DFT results

Crystal  Symmetry  Case  Method  Remark  Result
lanthanum nickel carbide La2Ni5C3  #127  r²SCAN geometry  HSE06  -  areal ballistic conductance for transport normal to the (001) plane 0.0982 ×10¹⁵ S/m²; areal ballistic conductance for transport normal to the (100) plane 0.0979 ×10¹⁵ S/m²; areal ballistic conductance for transport normal to the (110) plane 0.0887 ×10¹⁵ S/m²; areal ballistic conductance for transport normal to the (101) plane 0.105 ×10¹⁵ S/m²; areal ballistic conductance for transport normal to the (111) plane 0.104 ×10¹⁵ S/m²
B2 ScRu  -  -  r²SCAN  not checked against measurements  areal ballistic conductance for transport normal to the (001) plane 1.03 ×10¹⁵ S/m²; areal ballistic conductance for transport normal to the (110) plane 1.17 ×10¹⁵ S/m²; areal ballistic conductance for transport normal to the (111) plane 1.22 ×10¹⁵ S/m²; ⟨G/A⟩ in the ballistic limit, averaged over all plane normals 1.15 ×10¹⁵ S/m²
WRh3  P63/mmc  r2SCAN structure  LAK  -  areal ballistic conductance for transport normal to the (0001) plane 0.772 ×10¹⁵ S/m²; areal ballistic conductance for transport normal to the (10-10) plane 0.609 ×10¹⁵ S/m²; areal ballistic conductance for transport normal to the (11-20) plane 0.599 ×10¹⁵ S/m²; areal ballistic conductance for transport normal to the (10-11) plane 0.768 ×10¹⁵ S/m²
Zr3Pd4  R-3  r2SCAN structure  HSE06  -  areal ballistic conductance for transport normal to the (0001) plane 0.434 ×10¹⁵ S/m²; areal ballistic conductance for transport normal to the (10-10) plane 0.296 ×10¹⁵ S/m²; areal ballistic conductance for transport normal to the (11-20) plane 0.296 ×10¹⁵ S/m²; areal ballistic conductance for transport normal to the (10-11) plane 0.411 ×10¹⁵ S/m²